Simulation summary

crystal & symmetry & case & method & remark & result \\
\hline
copper cluster (n = 2) on a bare InP(110) substrate & - & not reacted with the substrate & rev-vdW-DF2 & the same calculation in r2SCAN+rVV10 missed its lab check; rests on an intact structure that is metastable against reacting with the surface & energy of the heaped or upright form less the flat-lying form 0.82 eV \\
post-reaction complex of the ligand exchange BBr$_3$ + Al(CH$_3$)$_3$ → BBr$_2$CH$_3$ + Al(CH$_3$)$_2$Br in the gas phase & - & multiplicity: singlet & ωB97X-D3(BJ) & - & boron–bromine distance for the bond that the reaction cleaves 2.13 angstrom; Mayer bond order for the boron–bromine bond that undergoes cleavage in the reaction 0.77; aluminum–carbon distance for the bond that the reaction cleaves 3.95 angstrom; Mayer bond order for the aluminum–carbon bond that undergoes cleavage in the reaction 0.00; r(B–C) for the bond made in the reaction 1.57 angstrom; B-C Mayer bond order (bond formed by the reaction) 1.30 \\
gas-phase reaction YPh3 → YPh2 + Ph & - & - & r2SCAN-D4//PBE0-D3(BJ) & not checked against measurements & reaction enthalpy for bond cleavage at 298 K 309.7 kJ/mol \\
Si(001)-(2×1):H surface & - & band of the Si-B stretch of BH2 bonded to two Si (mixed with the motion of the slab's own bonds; the lower in wavenumber of 2 such; one mode per cell) at the reacting site after the step BH3(g) + H* → BH2* + H2(g) (at a surface Si atom), supercell cross-section 2.4 nm² & r2SCAN+rVV10 & the product may have lower forms & mean bond distance of the stretching bonds 2.088 angstrom; Cartesian harmonic force constant k coupling the two atoms along their bond 5.1 eV/Å²; portion of the band attributable to the stated motion 67 % \\
hydroxylated monoclinic ZrO2(-111), with 4.5 bridging OH per nm² & - & reaction [C4H11O3P]* + Ru(tmm)(CO)3 → [C4H11O3P]Ru(tmm)(CO)2* + CO (Ru(tmm)(CO)3 = tricarbonyl(trimethylenemethane)ruthenium) at a full inhibitor layer of butylphosphonic acid (bound by BuPO3H2 + OH* → PC4H10O3* + H2O; 4.5 per nm²), less one molecule per cell,, 1.33 nm² cell, gas at 10 Pa & transition-state theory on r2SCAN+rVV10 & not checked against measurements; from a constrained structure, not a true saddle; the reference layer relaxed to a lower form; with estimated vibrations & log10 of the net rate per site in s⁻¹ at 150 °C, ignoring competing reactions -23.0; log10 of the net rate per site in s⁻¹ at 250 °C, ignoring competing reactions -18.7; log10 of the net rate per site in s⁻¹ at 350 °C, ignoring competing reactions -15.7 \\
Al$_2$Ca & Fd$\bar{3}$m & aluminum interstitial (Al$_\text{i}$) & DFT-r2SCAN & this method missed its lab check on diffusion in compounds & migration energy 0.17 eV; Q (formation plus migration), stoichiometric crystal at 300 °C 3.18 eV; diffusion barrier with the lowest metastable state along the pathway as the energy zero 0.06 eV \\
H-covered 4H-SiC(000$\bar{1}$) with bilayer steps, apart from the reacting sites & - & reaction Br* + H* → HBr(g) (recombinative desorption) at two neighbouring atoms of a step's edge (Si-Br and Si-H), periodic surface cell, 2.62 nm² & transition-state theory on rev-vdW-DF2//r2SCAN+rVV10 & r2SCAN+rVV10 missed its lab check on barriers; a spin crossing wasn't calculated; the products lie above the transition state; the saddle may be that of another motion & log10 k (k in s⁻¹) at 1100 °C 1.4; log10 k (k in s⁻¹) at 1350 °C 3.5; log10 k (k in s⁻¹) at 1600 °C 5.1 \\
gaseous ReOF & - & name: fluorooxorhenium & ωB97X-D3(BJ) & - & harmonic frequency 1 of 3 (lowest to highest) 163 cm⁻¹; harmonic frequency 2 of 3 (lowest to highest) 694 cm⁻¹; harmonic frequency 3 of 3 (lowest to highest) 1108 cm⁻¹ \\
H* on Ir(111) with 6.8 pre-adsorbed I* per nm² & - & cell cross-section 1.03 nm^2 & rev-vdW-DF2 & - & shortest interfacial H–Ir bond, adsorbate H to surface Ir 1.75 angstrom \\
amorphous mixed oxide of indium, gallium and zinc in the atomic proportions 1:2:1 & - & Ga atom (neighbours O at 1.82, 1.85, 1.89 and 2.02 Å; nearest metal Ga at 2.80 Å; 2.25 Å from the defect) at an O vacancy (charge +2; the missing O was bonded to 2 Ga and 1 Zn; nearest metals Zn at 2.2 Å, Ga at 2.3 Å, Ga at 2.6 Å, Zn at 3.3 Å and Zn at 3.5 Å) & DFT-r2SCAN & not checked against measurements; a learned potential made the glass; without the cell's charged background, about 0.2 eV higher per unit of positive charge; with the core hole its sign may differ & initial-state chemical shift of the Ga 1s binding energy from its mean in the defect-free film 1.20 eV; ΔE$_B$(Ga 1s, initial state) with respect to the same site in the defect-free cell 1.02 eV \\
two-atom system of uncharged Mg and Pt in free space & - & lowest state found, referenced to the free atoms & scalar-relativistic CCSD(T) & not checked against measurements; lacks spin-orbit coupling, which matters here & interatomic potential at 0.9 Å 175.2 eV; interatomic potential at 1 Å 111.6 eV; interatomic potential at 1.1 Å 71.19 eV; interatomic potential at 1.2 Å 45.18 eV; interatomic potential at 1.3 Å 28.53 eV; interatomic potential at 1.5 Å 10.54 eV \\
gaseous HfEtCl & - & name: chloro(ethyl)hafnium & ωB97X-D3(BJ) & - & ZPE correction 1.748 eV \\
otherwise Cl-covered Si(001)-(2×1) with SB steps (rebonded) & - & reaction Cl* + H* → HCl(g) (recombinative desorption) at two neighbouring rebonded atoms at a step's foot (Ge-Cl and Ge-H), periodic surface cell, 4.73 nm² & transition-state theory on HSE06-D3(BJ)//r2SCAN+rVV10 & r2SCAN+rVV10 missed its lab check on barriers; a state with two lone dangling bonds may have a lower, spin-polarized form; the products lie above the transition state; the saddle may be that of another motion & log10 k (k in s⁻¹) at 400 °C 0.2; log10 k (k in s⁻¹) at 600 °C 3.5; log10 k (k in s⁻¹) at 800 °C 5.5; log10 k (k in s⁻¹) at 1000 °C 6.9 \\
Hf(HPO$_4$)(H$_2$O)$_6$²⁺ (aq) & - & dodecahedral, singlet, ligand bound by 2 phosphoryl O, protonated at phosphoryl O; ligand, in any protonation state: phosphate & ωB97M-V/SMD//B3LYP-D4 with no outer waters & - & lowest Wiberg bond order from Hf to the ligand's phosphoryl O 0.56; highest Wiberg bond order from Hf to the ligand's phosphoryl O 0.61; smallest Wiberg bond order among the Hf–OH2 bonds 0.36; largest Wiberg index between hafnium and any aqua ligand 0.41 \\
single Mn atom on free-standing monolayer 1H-MoSe$_2$ with a V_MoSe3 vacancy complex (one Mo and three neighbouring Se, cut from the upper face) & - & - & rev-vdW-DF2 on r2SCAN+rVV10 geometries & not checked against measurements; the top is a crossing of two electronic states; assumes that the spin changes freely; leaving the opening costs more; this method shows no barrier at that structure & ΔE‡ for downward passage through the sheet, relative to the landing site on the upper face -0.01 eV; out-of-plane diffusion barrier across the sheet from the bottom side, from the landing site -0.03 eV \\
gas-phase ligand-exchange reaction AlH(CH$_3$)$_2$ + SiH$_2$Cl$_2$ → Al(CH$_3$)$_2$Cl + SiH$_3$Cl & - & - & ωB97M-V//ωB97X-D3(BJ) & not checked against measurements & heat of reaction ΔH at 298 K -77.9 kJ/mol; free enthalpy of reaction Δ$_r$G at 100 °C and 1 bar -76.4 kJ/mol; free enthalpy of reaction Δ$_r$G at 200 °C and 1 bar -75.8 kJ/mol; free enthalpy of reaction Δ$_r$G at 300 °C and 1 bar -75.3 kJ/mol; free enthalpy of reaction Δ$_r$G at 400 °C and 1 bar -74.6 kJ/mol \\
the gas-phase dissociation SiFClBr2 → SiClBr2 + F & - & - & CCSD(T)//ωB97X-D3(BJ) & not checked against measurements & 0 K bond dissociation energy 6.52 eV \\
gas-phase dissociation SnMe⁺ → Sn + CH3⁺ & - & - & ωB97M-V//ωB97X-D3(BJ) & not checked against measurements; an atom's spin-orbit lowering may be too small & E$_{diss}$ at 0 K 5.27 eV \\
two-atom system of uncharged Sc and Pd in free space & - & lowest-energy electronic state found & scalar-relativistic r2SCAN & - & energy gap between the two lowest electronic configurations found at 2 Å 0.13 eV \\
m-HfO$_2$ & - & fluorine-on-oxygen substitution (FO), threefold-coordinated O site, -1 charge state, free-carrier scattering neglected, defect concentration 1×10²⁰ cm⁻³, directionally averaged & r2SCAN + T-matrix and Boltzmann transport & this method missed its lab check on dopants that give free carriers; the defect's scattering is probably a little low; the change in the bonds probably reaches beyond the atoms calculated; the host's anharmonic force constants fit less well than usual; sensitive to a small gap between the defect's levels & drop in κ$_{lat}$ at T = 300 K 14 %; thermal resistivity increment ΔW (300 K) 13 m K/kW \\
H at the coincidence interface of Rh(111) with N-terminated WC-type TaN(0001) & - & substituting for Rh 2.2 Å from the interface plane, one solute atom per 1.00 nm², matched at 16:13 surface cells, rotated by 13.9°, TaN strained by 1.5% and 1.5% & DFT-r2SCAN & not checked against measurements; an idealized interface, with no sites tried inside the TaN; the solute relaxes over 1 Å off that site & segregation energy relative to an interstitial site in bulk Rh (negative = favorable segregation) -0.19 eV \\
gas-phase dissociative ionization e⁻ + BH2(NEt2) → BH(NEt2) + H⁺ + 2 e⁻ & - & - & PBE0-D3(BJ)//ωB97X-D3(BJ) & not checked against measurements & thermodynamic threshold (T = 0 K) 17.97 eV \\
HfZrO$_4$ & Cmmm & yttrium-on-hafnium substitution (YHf) & DFT-HSE06 & a lower state may be missing; a charge may not be stable; not checked against measurements & spectral width of the emission at T = 300 K (e⁻ capture, initial q = 0) 0.72 eV \\
H2O adsorbed on bare β-Mo2N(001) & - & coverage 0.69 per nm², intact & RPBE & the surface is metastable, as it has a lower form & closest bonding distance of adsorbate O to surface Mo 2.39 angstrom \\